DFT results

Formula	Symmetry	Case	Method	Mean distance to the nearest neighbour [Å]	Distance between the film's outermost nuclei [Å]	Shortest distance between two atoms [Å]
Si2CGe	P3m1, No. 156	(11-20) face, film thickness 8.7 Å	GGA-PBE	2.073	8.875	1.764